orthorhombic ordered Ba0.5Sr1.5Ga in Pmc21 / r2SCAN meta-GGA / average Bader volume of Ba 36.2 Å3 / average Bader volume of Sr 27.0 Å3 / average Bader volume of Ga 58.9 Å3
monoclinic Ag2Br4F2Ru in C2/m / r2SCAN+rVV10 / average Bader volume of Ag 21.2 Å3 / average Bader volume of Ru 12.4 Å3 / average Bader volume of Br 28.3 Å3 / average Bader volume of F 13.5 Å3
Y3Mg3PtAl2 in P-62m / r2SCAN meta-GGA / average Bader volume of Y 18.2 Å3 / average Bader volume of Mg 7.9 Å3 / average Bader volume of Pt 46.0 Å3 / average Bader volume of Al 41.0 Å3
MgMnRh2C in P4/mmm / r2SCAN meta-GGA / average Bader volume of Mg 5.6 Å3 / average Bader volume of Mn 12.4 Å3 / average Bader volume of Rh 19.6 Å3 / average Bader volume of C 8.1 Å3